{"formula": "Ta (tantalum metal)", "sg": "Im-3m", "case": "neutral lattice vacancy (V_{Ta}), pure-element reservoirs, 32-atom supercell", "xc": "PBE", "defect formation enthalpy ΔHf [eV]": 2.9, "experiment": "Ta (Im-3m): vacancy formation energy 2.8 eV (monovacancy formation enthalpy, positron annihilation)"}
{"formula": "Hf1 O4 W1", "sg": "Pmmm", "xc": "PBE", "density of states within about 0.4 eV of the Fermi energy [states/eV per atom]": 0.517}
{"formula": "I2 La2 P1", "sg": "P-3m1", "xc": "PBE+D3(BJ)", "cell volume per atom [Å^3/atom]": 34}
{"formula": "Si2C (disilicon carbide)", "sg": "C2221", "case": "(010) surface, t_film = 7.3 Å", "xc": "r²SCAN", "remark": "doubtful: the cells may differ in a second way, such as a distortion that only some of them made, so their differences needn't come from the stated change", "density of states within about 0.2 eV of the Fermi energy [states/eV per atom]": 0.209}